gaseous HfCl3(NHMe)⁻ (doublet, anion of: trichloro(methylamido)hafnium) was studied in ωB97X-D3(BJ), where its zero-point energy equals 1.533 eV.

gaseous TeEtF (name: ethylfluorotellurium) was studied in ωB97X-D3(BJ), where its zero-point energy equals 1.840 eV.

gaseous CF2CFCF2⁺ (singlet, cation of: pentafluoroallyl radical) was studied in ωB97X-D3(BJ), where its zero-point energy equals 0.883 eV, its lowest harmonic wavenumber equals 115 cm-1 and its highest harmonic wavenumber equals 1708 cm-1.

gaseous WF5(NH2)⁻ (doublet, anion of: amidopentafluorotungsten) was studied in ωB97X-D3(BJ), where its zero-point energy equals 0.986 eV.

gaseous AlMe(OtBu)⁻ (singlet, anion of: (tert-butoxo)(methyl)aluminium) was studied in ωB97X-D3(BJ), where its zero-point energy equals 4.347 eV.

Within ωB97X-D3(BJ), gaseous RuH2(PF3)4 (name: dihydridotetrakis(trifluorophosphine)ruthenium) is found to have a zero-point energy of 1.632 eV.

Within ωB97X-D3(BJ), gaseous SnHI2⁺ (singlet, cation of: hydridodiiodotin) is found to have a zero-point energy of 0.220 eV.

gaseous Ru(CO)2(CNMe)⁺ (doublet, cation of: dicarbonyl(methyl isocyanide)ruthenium) was studied in ωB97X-D3(BJ), where its zero-point energy equals 1.771 eV.

Within ωB97X-D3(BJ), gaseous Mo(EtCp)⁺ (triplet, rearranged, cation of: (ethylcyclopentadienyl)molybdenum) is found to have a zero-point energy of 3.829 eV.

Within ωB97X-D3(BJ), gaseous RuF(CO) (name: carbonylfluororuthenium) is found to have a zero-point energy of 0.253 eV, a lowest harmonic wavenumber of 45 cm-1 and a highest harmonic wavenumber of 2126 cm-1.

gaseous Hf(NEt2)⁺ (singlet, cation of: (diethylamido)hafnium) was studied in ωB97X-D3(BJ), where its zero-point energy equals 3.789 eV.

gaseous CH2OH⁻ (singlet, anion of: hydroxymethyl radical) was studied in ωB97X-D3(BJ) (remark: the ion is at best metastable), where its zero-point energy equals 0.977 eV, its lowest harmonic wavenumber equals 372 cm-1 and its highest harmonic wavenumber equals 3947 cm-1.